Calculated properties

tetragonal HfSnSiGeO8 in I-4, tetragonal | HSE06@PBE | theoretical electronic band gap: 4.5 eV
GeS in R3m | HSEsol (remark: doubtful: the gap is so narrow that the bands may be crossed or inverted) | theoretical electronic band gap: 0.1 eV [experiment: GeS (orthorhombic): band gap = 1.6 eV (indirect)]
orthorhombic ordered W0.5Mo0.5N in Pmm2, orthorhombic, neutral point defect V(Mo), 32-atom simulation cell | PBE | average DOS within approximately ±0.4 eV of the Fermi level: 0.463 states/eV per atom
VCl3, sheet | PBEsol | electron work function: 5.6 eV